Calculated properties

When a regular O atom near the interface of amorphous HfO2 on amorphous In2O3 (1.6 Å into the amorphous In2O3 from interface 2, total charge +1, reaction: O-H → H on another O, sought towards the channel's middle) is calculated with DFT-HSE06 (remark: one path at one site in one model; the reactants have a lower arrangement; not checked against measurements), the energy barrier from the initial state to the transition state is 0.42 eV and the reaction energy is -0.16 eV.

Measurements on Nb5Si3 (I4/mcm) find a = 6.571, c = 11.889 Å (α, Cr5B3 type). We ran DFT-r2SCAN on pentaniobium trisilicide (Nb$_{5}$Si$_{3}$) (#140) and found that its lattice constant a is 6.586 angstrom and its c is 11.880 angstrom.

We ran DFT-r2SCAN on an In atom (neighbours O at 2.03, 2.06, 2.11, 2.18 and 2.28 Å; nearest metal Ga at 3.30 Å; 2.76 Å from the defect) at interstitial H (charge +1; as a hydroxyl; nearest metals In at 2.7 Å, Ga at 2.7 Å, In at 2.7 Å, In at 2.8 Å and In at 2.9 Å) in amorphous 4:1:1 indium-gallium-zinc oxide (remark: such values missed their lab check, which had only other elements; a learned potential made the glass) and found that its quadrupole coupling constant C_Q of ¹¹⁵In is 209 MHz and its quadrupolar asymmetry is 0.67.

We ran optB88-vdW//r2SCAN+rVV10 on the reaction O-H* + MoCl5 → O-MoCl4* + HCl at a full inhibitor layer of pinacolborane (bound by HBpin + H* → BC6H12O2* + H2; 2.8 per nm²) on amorphous SiO$_{2}$ with 4.1 OH/nm² (A = 1.45 nm² per cell) (remark: not checked against measurements; one patch of a glass that a learned potential made; the reference layer relaxed to a lower form; the slab has a lower form) and found that its apparent barrier (transition state vs. separated reactants) is 1.59 eV, its transition-state energy relative to the adsorbed state is 2.45 eV, its ΔE‡ shift of the TS level by the inhibitor (inhibited − uninhibited, best site on each) is 2.21 eV, its E(adsorbed products) − E(separated reactants) is 1.32 eV and its reaction energy between isolated reactants and isolated products is 1.52 eV.

We ran LAK on r2SCAN geometries on an O atom (bonded to 2 Ga and 2 Zn; to 2 Ga and 1 Zn without the defect; 2.74 Å from the defect) at interstitial H (charge -1; as H on metal; nearest metals Ga at 1.6 Å, Zn at 3.0 Å, In at 3.0 Å, Zn at 3.1 Å and Ga at 3.2 Å) in amorphous InGaZnO4 (cooled at 270 K/ps) (remark: such values missed their lab check; a learned potential made the glass; usually not the lowest form at this charge; includes a lasting rearrangement of the glass) and found that its oxygen-17 quadrupolar coupling C_Q is -2.85 MHz.

When the gas-phase ion-pair formation e⁻ + TiEtCl → TiEt⁺ (rearranged) + Cl⁻ + e⁻ is calculated with r2SCAN-D4//ωB97X-D3(BJ) (remark: not checked against measurements), the thermodynamic energy threshold E$_{thr}$ at 0 K is 7.59 eV.

We ran CCSD(T)//ωB97X-D3(BJ) on gas-phase LaCl$_{3}$⁺ production via e⁻ + LaCl$_{3}$(OH$_{2}$) → LaCl$_{3}$⁺ + H$_{2}$O + 2e⁻ (remark: not checked against measurements) and found that its thermodynamic energy threshold E$_{thr}$ at 0 K is 11.20 eV.

We ran PBEsol on rescaled r2SCAN geometries on a single Cl atom inserted into amorphous Ti$_{37}$Al$_{27}$C$_{36}$ (in one cell, at the highest saddle of the easiest endless path, with nearby atoms Al 2.22, Al 2.26, Ti 2.35, Al 2.54 Å away, without zero-point energy) (remark: not checked against measurements; a site's energy may be too low, if the glass itself settled; a most stable site has a host atom moved to another place, and a lower one may have been missed; for H in metallic glasses such barriers are mostly above the measured ones; a learned potential made the glass) and found that its energy barrier to diffusion E$_{diff}$ is 2.28 eV.

When AlCl2I* → AlCl2* + I* on the Al-terminated Al3Ta(110) surface is calculated with r2SCAN+rVV10//rev-vdW-DF2 (remark: this method puts whole depositions too far uphill), the reaction energy E$_{rxn}$, non-interacting separate adsorbates is 0.40 eV.

When the reaction O-H* + AlMe2(OiPr) → O-AlMe2* + iPrOH (AlMe2(OiPr) = isopropoxodimethylaluminium) on Cu$_{2}$O(100) surface bearing 5.6 bridging OH groups per nm², representing the native oxide of copper (A = 1.43 nm² per cell) is calculated with r2SCAN+rVV10 (remark: this method missed its lab check on barriers), the apparent barrier (transition state vs. separated reactants) is -1.30 eV.

We ran CCSD(T)//ωB97X-D3(BJ) on the electron-impact fragmentation of InF$_{2}$Br gas into the cation InFBr⁺ and the atomic anion F⁻ (remark: not checked against measurements) and found that its thermodynamic energy threshold E$_{thr}$ at 0 K is 9.47 eV.

We ran HSE06 (relaxed in HSE06) + transition-state theory with r2SCAN prefactors on interstitial hydrogen in amorphous indium gallium zinc oxide (In:Ga:Zn = 3:1:2) (averaged over samples) (remark: a learned potential made the glass; the activation energy is too high, to judge by measurements) and found that its E$_{a}$(D) of the defect (q = +1, 100–400 °C) is 1.22 eV.

We ran ωB97X-D3(BJ) on the gas-phase proton-transfer reaction MoO$_{2}$Br$_{2}$ + CH$_{3}$OH → MoO$_{2}$(CH$_{3}$O)Br + HBr and found that its ΔS‡ (298 K, 1 bar, singlet path, vs. separated reactants) is -157.8 J/(mol K) and its ΔZPE‡ (singlet, relative to separated reactants) is -10.7 kJ mol⁻¹.

When the reaction Si-C + NH3 → Si-NH2 + H-C of one molecule with one Si-C bond in Si$_{42}$C$_{10}$O$_{64}$ model of amorphous silicon oxycarbide containing 9 at.% carbon and no hydrogen (at one 1.97 Å bond picked as typical, with the attacked Si bonded to 3 O and 1 C, and the leaving C to 4 Si at angles of 100°, 110° and 111° to the bond, at the transition state) is calculated with r2SCAN+rVV10 (remark: the glass is a bond-switching model), the distance of the departing carbon atom from the attacked silicon atom is 2.73 angstrom, the distance of the molecule's nitrogen atom from the attacked silicon atom is 1.87 angstrom, the separation between the incoming molecule's N and the transferred H is 1.01 angstrom and the leaving C–transferred H separation is 1.98 angstrom.

When the mean line of the regular N atoms inside the Al0.5Ga0.5N in a stack of pseudomorphic Al0.5Ga0.5N on GaN(0001) is calculated with r2SCAN ΔSCF on HSE06 geometries (remark: one small model of the interface; the alloy is an ordered stand-in; includes this model's interface dipole), the N 1s binding energy relative to the GaN VBM, calibrated to one measured peak is 395.62 eV.

We ran PBEsol + Boltzmann transport with a constant relaxation time on hexagonal dinickel phosphide (r²SCAN geometry) (remark: the same calculation in r2SCAN missed its lab check on Hall coefficients for a constant mean free path; a component's sign depends on the scattering that is assumed) and found that its ordinary Hall coefficient R$_{0}$ at 295 K in a weak field parallel to a (negative for electron-like carriers) is 1.74 ×10⁻¹⁰ m³/C, its ordinary Hall resistivity per unit field ρ$_{H}$/B at 295 K for weak B along c (negative for electron-like conduction) is -0.117 ×10⁻¹⁰ m³/C and its direction-averaged initial slope dρ_H/dB of the ordinary Hall resistivity at 295 K (negative if electron-like) is 1.12 ×10⁻¹⁰ m³/C.

When Si dangling bond back-bonded to two Si and one O near the interface of the HfO$_{2}$/SiO$_{2}$/Si(001) stack (0.6 Å into the Si from interface 1, the upper (001) face of Si against SiO2, total charge 0, reaction: Si• + H2O → Si-OH + H) is calculated with LC-ωPBE (remark: one path at one site in one model; the molecule starts bonded to another atom; the released atom ends up bonded, not free; an end point may not be fully relaxed; the path dips below its end; not checked against measurements), the reaction energy is 1.50 eV.

We ran HSE06-D3(BJ)//r2SCAN+rVV10 with a ωB97M-V cluster correction on the reaction Ge2H6(g) → GeH3* + GeH3* (dissociative adsorption) at the two atoms of one dimer (bare Si and bare Si) on Si$_{0.25}$Ge$_{0.75}$(001)-(2×1):H, with the reaction site excluded from the H coverage (A = 2.51 nm² per surface cell) (remark: r2SCAN+rVV10 missed its lab check on barriers; a lower path may exist; one random arrangement of the alloy; other bonds change too; the product isn't quite the equation's) and found that its reverse barrier height E$_{b}$,rev is 1.65 eV.

We ran r2SCAN+rVV10 on defect pyrochlore PbTiO$_{3}$ (stress-free, space group Cc) (remark: not checked against measurements; the defect-pyrochlore cell's phonons weren't tested) and found that its average Pb bond length is 2.400 angstrom, its effective coordination number of Pb is 4.5, its average Ti bond length is 1.913 angstrom and its effective coordination number of Ti is 4.9.

When gaseous TeHBr (name: bromohydridotellurium) is calculated with ωB97M-V without VV10//ωB97X-D3(BJ), the permanent electric dipole moment is 1.51 D.

We ran PBE0-D3(BJ) on the gas-phase reaction In(dmap)3 → In(dmap)2 + dmap (dmap: 1-dimethylamino-2-propoxo) and found that its R(In-O_LG) in the reactant, LG = leaving group is 2.045 angstrom, its R(In-N_LG) in the reactant, LG = leaving group is 2.583 angstrom, its sum of Wiberg-Mayer bond orders to the leaving ligand is 0.84, its q$_{Bader}$(LG), reactant (LG = leaving group) is -0.63 e and its electronic dissociation energy with fragments kept at their geometries in the reactant is 373 kJ mol⁻¹.

We ran r2SCAN ΔSCF on r2SCAN+rVV10 geometries on a C atom (in C13H17Hf; bonded to 3 C and Hf; one of 2 alike) of the adsorbed product of the step O-H* + Hf(MeCp)2Me(OMe) → O-Hf(MeCp)2Me* + MeOH on hydroxylated monoclinic HfO2(-111), with 2.3 terminal OH and 2.3 bridging OH per nm² (coverage 0.76 per nm²) (remark: its lab check passed, but had no case like this; the product may have lower forms) and found that its C 1s XPS peak position on a binding-energy scale zeroed at the adsorbate-free surface's vacuum level and calibrated with one measured line is 289.61 eV.

When the band of the rock of AsH2 bonded to Si (one mode per cell) at the reacting site after the step AsH3(g) → AsH2* + H* (at the two atoms of one dimer (bare Si and bare Ge)) on (2×1) reconstruction of clean Si(001) (in-plane cell area of 2.4 nm²) is calculated with DFT-PBEsol (remark: not checked against measurements; the product may have lower forms), the IR intensity per cell from the dynamic dipole normal to the surface is 3.0 km/mol.

When one In atom on a free-standing octahedral (1T) SnS$_{2}$ monolayer missing one S atom from the upper face and a nearest S atom from the lower face is calculated with RPBE on r2SCAN+rVV10 geometries (remark: the same calculation in r2SCAN+rVV10 missed its lab check), the E$_{sheet}$ + E$_{free}$ atom − E$_{sheet}$+atom at the most stable site is 1.66 eV, the energy of the transition state for crossing the sheet, with the free atom as zero is 0.25 eV, the relative energy of the deepest site (zero: adatom on pristine sheet) is 0.14 eV and the energy at the through-sheet saddle point with respect to an adatom on the defect-free sheet is 2.04 eV.

We ran DFT-PBEsol on tetragonal (P42/nmc) Hf0.5Zr0.5O2 with Ba on 3.12% of the cation sites and compensating vacancies on 1.56% of the O sites (clamped to the polar phase's (111) plane at -2% biaxial strain, in its own lowest orientation, one quasi-random Zr16Hf15BaO63 cell) (remark: not checked against measurements; the tetragonal cell is distorted, and is tetragonal only on average) and found that its min(a$_{pc}$, b$_{pc}$, c$_{pc}$) is 5.122 angstrom, its b$_{pc}$ (a$_{pc}$ ≤ b$_{pc}$ ≤ c$_{pc}$) is 5.128 angstrom and its longest edge of the pseudocubic cell is 5.208 angstrom.

When the reaction GeH4 → GeH3* + H* on Ge(100)-(2×1), with one H on each dimer atom (1.28 nm² cell) is calculated with optB88-vdW//r2SCAN+rVV10 (remark: not checked against measurements), the E(adsorbed products) − E(separated reactants) is -0.33 eV.

We ran RPBE//PBE0-D3(BJ) on the gas-phase reaction Si(CH3)3(OC(CF3)(CHC(CF3)(O))) → Hhfac + Si(CH2)(CH3)2 (Hhfac: hexafluoroacetylacetone (enol)) (remark: not checked against measurements) and found that its molar enthalpy of reaction at 298 K is 227.9 kJ mol⁻¹.

When the reaction GeH4(g) → GeH3* + H* (dissociative adsorption; GeH3 goes to the Si atom and H to the As atom) at the two atoms of one dimer (bare Si and bare As) on clean Si(001)-2x1 (A = 2.36 nm² per surface cell) is calculated with r2SCAN+rVV10 (remark: this method missed its lab check on barriers; a lower path may exist), the forward reaction barrier from the adsorbed state is 0.86 eV, the apparent activation energy (TS relative to the separated reactants) is 0.77 eV and the E$_{a}$,overall (largest energy increase from any state to a later one) is 0.86 eV.

We ran r2SCAN+rVV10 on the band of the torsion of OH bonded to Si (mixed with the bend of NH bonded to two Si; 3 modes per cell) on β-Si$_{3}$N$_{4}$(0001) surface terminated with 6.0 OH and 6.0 NH per nm² (in-plane cell area of 1.5 nm²) (remark: such values missed their lab check in r2SCAN+rVV10; less sure, as it couples to atoms that were held) and found that its intensity-weighted mean harmonic frequency is 587 cm⁻¹ and its harmonic frequency of the deuterated isotopologue (D replacing H) is 474 cm⁻¹.

When the gas-phase reaction BH2Me → BH + CH4 is calculated with ωB97M(2)//PBE0-D3(BJ) (remark: not checked against measurements), the reaction enthalpy change, ΔH$_{rxn}$ (298 K) is 354.9 kJ mol⁻¹.

When the decomposition of surface-bound Ru(OH) to surface-bound RuO and hydrogen adatom on Ru(10-11) is calculated with rev-vdW-DF2 (remark: this method missed its lab check; a much lower path may exist), the E$_{a}$ from the adsorbed reactant is 1.28 eV.

We ran harmonic transition-state theory on RPBE//rev-vdW-DF2 on the reaction W(CO)2* → W(CO)* + CO* on W(110) and found that its log10 k$_{fwd}$ (s⁻¹) at 200 °C is 3.3, its log10 k$_{fwd}$ (s⁻¹) at 300 °C is 5.1, its log10 k$_{fwd}$ (s⁻¹) at 400 °C is 6.3 and its log10 of the reverse rate constant in s⁻¹ at 300 °C, per site at unit coverages is 9.8.